Calculations on the reaction C12H28NSi* → CH2* + C11H26NSi* at a full inhibitor layer of (dimethylamino)dimethyl(octyl)silane (bound by SiMe2(nOct)(NMe2) → SiC12H28N* + ½ H2; 2.6 per nm²) on pristine Mo(110) (in-plane cell area 1.54 nm²) with transition-state theory on optB88-vdW//r2SCAN+rVV10 (remark: r2SCAN+rVV10 missed its lab check on layers' densities and losses; an unconfirmed saddle; with estimated vibrations) yield a Arrhenius activation energy of the forward reaction (250 °C) of 0.92 eV, a log10 of the rate constant of the forward reaction in s⁻¹ (250 °C) of 4.6 and a log10 of the forward rate per site in s⁻¹, ignoring the reverse reaction (250 °C) of 4.6.
With transition-state theory on optB88-vdW//r2SCAN+rVV10, we obtain for the reaction CH3O3S* → CH3O2S* + O* at a full inhibitor layer of methanesulfonic acid (bound by MeSO3H → CH3SO3* + ½ H2; 5.6 per nm²) on clean TiN(100) surface (in-plane cell area 1.78 nm²) (remark: r2SCAN+rVV10 missed its lab check on layers' densities and losses; with estimated vibrations) a Arrhenius activation energy of the forward reaction (250 °C) of 1.65 eV, a log10 of the rate constant of the forward reaction in s⁻¹ (250 °C) of -2.1 and a log10 of the forward rate per site in s⁻¹, ignoring the reverse reaction (250 °C) of -2.1.
Calculations on the reaction C7H18NO3Si* + H* → C7H19NO3Si at a full inhibitor layer of (3-aminopropyl)triethoxysilane (bound by APTES + H* → SiC7H18NO2* + C2H6O; 1.7 per nm²) on amorphous HfO2 with 6.7 OH/nm² (in-plane cell area 1.19 nm²) with transition-state theory on optB88-vdW//r2SCAN+rVV10 (remark: r2SCAN+rVV10 missed its lab check on layers' densities and losses; one patch of a glass that a learned potential made; the reference surface relaxed to a lower form) yield a Arrhenius activation energy of the forward reaction (250 °C) of 1.15 eV, a log10 of the rate constant of the forward reaction in s⁻¹ (250 °C) of 2.1, a log10 of the reverse rate constant in s⁻¹ (250 °C) of 12.3, a Arrhenius activation energy of desorption of the gaseous product (250 °C) of 2.90 eV and a log10 of the rate constant of desorption of the gaseous product in s⁻¹ (250 °C) of -5.6.
With transition-state theory on optB88-vdW//r2SCAN+rVV10, we obtain for the reaction C7H18NSi* → CH2* + C6H16NSi* at a full inhibitor layer of (diethylamino)trimethylsilane (bound by SiMe3(NEt2) → SiC7H18N* + ½ H2; 2.0 per nm²) on pristine W(110) (in-plane cell area 1.48 nm²) (remark: r2SCAN+rVV10 missed its lab check on layers' densities and losses; with estimated vibrations) a Arrhenius activation energy of the forward reaction (250 °C) of 0.08 eV, a log10 of the rate constant of the forward reaction in s⁻¹ (250 °C) of 11.9 and a log10 of the forward rate per site in s⁻¹, ignoring the reverse reaction (250 °C) of 11.9.
With transition-state theory on optB88-vdW//r2SCAN+rVV10, we obtain for the reaction C3H9Si* → CH3* + C2H6Si* at a full inhibitor layer of (dimethylamino)trimethylsilane (bound by SiMe3(NMe2) → SiC3H9* + C2H6N*; 1.1 per nm²) on Ru(0001), with a quarter layer of O in hcp hollows (2×2) (1.76 nm² cell) (remark: r2SCAN+rVV10 missed its lab check on layers' densities and losses; with estimated vibrations) a Arrhenius activation energy of the forward reaction (250 °C) of 1.14 eV, a log10 of the rate constant of the forward reaction in s⁻¹ (250 °C) of 1.9 and a log10 of the forward rate per site in s⁻¹, ignoring the reverse reaction (250 °C) of 1.9.
With transition-state theory on rev-vdW-DF2//r2SCAN+rVV10, we obtain for the reaction C3H7O* → C3H6O + H* at a full inhibitor layer of isopropanol (bound by iPrOH → C3H7O* + ½ H2; 3.4 per nm²) on pristine Cu(111) (in-plane cell area 1.48 nm²) (remark: r2SCAN+rVV10 missed its lab check on layers' densities and losses) a Arrhenius activation energy of the forward reaction (250 °C) of 0.96 eV, a log10 of the rate constant of the forward reaction in s⁻¹ (250 °C) of 4.5, a log10 of the reverse rate constant in s⁻¹ (250 °C) of 5.5, a Arrhenius activation energy of desorption of the gaseous product (250 °C) of 0.29 eV and a log10 of the rate constant of desorption of the gaseous product in s⁻¹ (250 °C) of 12.8.